crystal & space group & case & method & remark & result & lab value \\
\hline
CuScSrTe$_{3}$ & Cmcm & - & GAM & - & directionally averaged hole effective mass (harmonic mean) 0.279 m0 & - \\
Mg$_{3}$ZnS$_{4}$ & Fmm2 & - & GGA-PBEsol & - & directionally averaged hole effective mass (harmonic mean) 0.584 m0 & - \\
AlIn$_{3}$P$_{2}$As$_{2}$ & Cmm2 & - & GGA-PBEsol & - & directionally averaged hole effective mass (harmonic mean) 0.136 m0 & - \\
CdZnMg$_{2}$S$_{4}$ & Cm & - & GGA-PBEsol & - & directionally averaged hole effective mass (harmonic mean) 0.544 m0; shear modulus (VRH average) 20.57 GPa; E$_{VRH}$ 55.66 GPa; maximum phonon frequency at Γ (simulation cell) 356.6 cm^-1; mixing enthalpy with respect to P1 MgZnS$_{2}$ and P1 MgCdS$_{2}$ 7.111 meV atom⁻¹; Poisson's ratio (Voigt–Reuss–Hill average) 0.353 & - \\
In$_{2}$Sb$_{2}$SeS & Pm & - & HSE06+D3 & - & directionally averaged hole effective mass (harmonic mean) 0.799 m0; mixing enthalpy with respect to Pm InSbSe and Pm InSbS -2.091 meV atom⁻¹ & - \\
ZnSnS$_{2}$ & Cm & two-dimensional structure, 1 layer & rVV10 & - & directionally averaged hole effective mass (harmonic mean) 0.752 m0 & - \\
SnAt$_{2}$ & P6$_{3}$mc & two-dimensional structure, 2 layers & r2SCAN+rVV10 & - & directionally averaged hole effective mass (harmonic mean) 1.026 m0 & - \\
HfP$_{2}$O$_{6}$Cl$_{2}$ & P-3m1 & - & HSE12s & - & directionally averaged hole effective mass (harmonic mean) 3.008 m0 & - \\
InAl$_{3}$O$_{4}$ & Amm2 & - & rSCAN & - & directionally averaged hole effective mass (harmonic mean) 0.977 m0 & - \\
PtKO$_{6}$I & P312 & - & GGA-PBEsol & doubtful & directionally averaged hole effective mass (harmonic mean) 5.593 m0 & - \\
RbAu$_2$AsS$_4$ & I222, orthorhombic & - & vdW-DF-C09 & - & directionally averaged hole effective mass (harmonic mean) 0.835 m0 & - \\
CdIn2SnAs3P & Cm & - & r²SCAN & doubtful: the gap is so narrow that the bands may be inverted & directionally averaged hole effective mass (harmonic mean) 0.052 m0 & - \\
ZrRb$_{2}$Br$_{3}$Cl$_{3}$ & Fmm2 & - & r²SCAN & doubtful & directionally averaged hole effective mass (harmonic mean) 1.109 m0 & - \\
ReVMo$_{2}$Te$_{8}$ & Imm2 & - & r2SCAN+rVV10 & - & directionally averaged hole effective mass (harmonic mean) 1.843 m0 & - \\
VZnO$_{3}$ & P-1 & - & vdW-DF-C09 & doubtful: the gap is so narrow that the bands may be inverted & directionally averaged hole effective mass (harmonic mean) 5.225 m0 & - \\
BeZnS2 & Cm & - & mTASK & - & directionally averaged hole effective mass (harmonic mean) 0.520 m0 & - \\
Ag$_{3}$Sc$_{3}$Te$_{4}$Se$_{2}$ & C2/m & - & r²SCAN & - & directionally averaged hole effective mass (harmonic mean) 0.257 m0; shear modulus (VRH average) 20.61 GPa; E$_{VRH}$ 55.28 GPa; mixing enthalpy with respect to P-3m1 ScAgTe$_{2}$ and P-3m1 ScAgSe$_{2}$ 6.750 meV atom⁻¹; Poisson's ratio (Voigt–Reuss–Hill average) 0.341; longitudinal sound speed in the polycrystalline material 3.702 km s⁻¹ & - \\
CuBaAs & P2$_{1}$3 & - & AM05 & - & directionally averaged hole effective mass (harmonic mean) 0.747 m0 & - \\
SnSrSeS & Cm & - & r2SCAN-L & - & directionally averaged hole effective mass (harmonic mean) 0.170 m0 & - \\
AlInCu$_{2}$Te$_{4}$ & I-4 & - & r²SCAN & - & directionally averaged hole effective mass (harmonic mean) 0.227 m0 & - \\
Sn$_{2}$BaTe$_{3}$ & Pmc2$_{1}$ & - & GGA-PBEsol & doubtful & directionally averaged hole effective mass (harmonic mean) 0.409 m0 & - \\
PtTiZr$_{2}$S$_{8}$ & P2/m & - & GFN1-xTB (tight binding) & doubtful: the gap is so narrow that the bands may be inverted & directionally averaged hole effective mass (harmonic mean) 1.436 m0 & - \\
BiSbTe$_{3}$ & Pmn2$_{1}$ & - & r2SCAN+D4 & - & directionally averaged hole effective mass (harmonic mean) 0.478 m0 & BiSbTe3 (R-3m): hole mass 0.14 m_e (single crystal, cyclotron mass, field normal to sample surface, p-type metallic sample, Shubnikov-de Haas oscillations) \\
Al$_{2}$Ga$_{2}$ZnMgO$_{8}$ & Imm2 & - & vdW-DF-cx & doubtful & directionally averaged hole effective mass (harmonic mean) 1.918 m0 & - \\